Crystal, Symmetry, System, Functional, Remark, net magnetic moment μ [Bohr magnetons per atom]
CrRh4, I4/m, "(110) slab, 4.2 Å film", DFT (PBEsol), -, 0.40
PtV2Se6, C2/m, "nanosheet, 1 layer", rVV10, -, 0.25
Mn4FePtNi4, P4/m, "(110) slab, 9.4 Å film", r2SCAN meta-GGA, -, 2.31
WFe2Ni, I-4m2, "(100) surface, 7.2 Å film", HSEsol, -, 1.17
MnNi4Ge, -, "(100) surface slab, about 11 Å thick (on the ordered crystal's own axes), with Pd for the outermost Ni", DFT (PBEsol), -, 0.65
Rb2LiTiCl6, P-3m1, "(10-10) slab, 12.1 Å film", HSE06 hybrid DFT, -, 0.10
RhMn3Te8, R-3m, -, DFT-LDA, -, 0.69
BaFeSi3, I4mm, "(100) slab, 12.7 Å film", HISS, -, 0.47
Nb2TiVO8, Cmmm, -, HSE06 hybrid DFT, -, 0.25
σ-Ni2P2O7, -, "(010) slab, 9.8 Å film", HSE06 hybrid DFT, not the ground state, 0.36
Pd5Ni7, C2/m, -, r2SCAN meta-GGA, -, 0.62
Mn2Rh3Sb, P-3m1, "(10-10) slab, 15.0 Å film", HSE06 hybrid DFT, -, 1.59
Ti3Au4Al, I4/mmm, "(100) slab, 4.4 Å film", HISS, -, 0.70
FrCrSe2, -, "(11-20) surface slab, about 8 Å thick (on the ordered crystal's own axes), with Cs for the outermost Fr", DFT (PBEsol), -, 0.75
Hf3MnN, Cmcm, "(110) slab, 9.3 Å film", HISS, -, 0.57
VMoS3Se, Cm, -, r2SCAN+D3(BJ), -, 0.15
wolframite-type FeVO4, P2/c, "(001) surface, 9.5 Å film", r2SCAN meta-GGA, not the ground state, 0.83
RbMgCrF6, P312, "(11-20) slab, 5.2 Å film", r2SCAN meta-GGA, -, 0.33
FePt3Ni4, Immm, "(010) slab, 9.4 Å film", r2SCAN+rVV10, -, 0.99
Fe10Si, C2/m, "(100) slab, 14.9 Å film", HSE12, -, 2.64
NdTeCl, -, "(001) surface slab, about 8 Å thick", PBEsol+SOC, -, 0.99
YFe4Ge2, -, "(100) surface slab, about 7 Å thick, with Sn for the outermost Ge", BEEF-vdW, -, 0.75
CrPdPt3, Cm, -, r2SCAN meta-GGA, -, 0.60
VTe5, Cmcm, "nanosheet, 2 layers", r2SCAN+D3(BJ), -, 0.17
orthorhombic MnNiGe, -, "(010) slab, 5.4 Å film", DFT (PBEsol), -, 1.30
ZrWCoSi2, I-4m2, -, HISS, -, 0.50
Co3Cu, P4/mmm, -, HSE06 hybrid DFT, -, 1.41
Rh3Ni, Pm-3m, "(111) slab, 10.7 Å film", DFT (PBEsol), -, 0.52
CrRh2Te4, C2/m, "(001) slab, 5.9 Å film", r2SCAN meta-GGA, -, 0.38
MnFe4, Fmmm, "(010) slab, 7.8 Å film", DFT (PBEsol), doubtful, 1.77
TiAu3Zn2, P4/mmm, -, r2SCAN+D3(BJ)-ATM, -, 0.17
Mn2Co2SiGe, P-6m2, "(11-20) slab, 4.0 Å film", r2SCAN meta-GGA, -, 1.57